1. Rh2VSi (space group Cmcm): r²SCAN log moment slope with log volume 1.35, hydrostatic bulk modulus 222 GPa
2. V2GaSn2 intermetallic (space group No. 64): r²SCAN log moment slope with log volume 4.53, hydrostatic bulk modulus 99.6 GPa